DFT results

S4V5 (space group I4/m, No. 87) by r2SCAN+D3(BJ)-ATM -> formation energy -1.13 eV/atom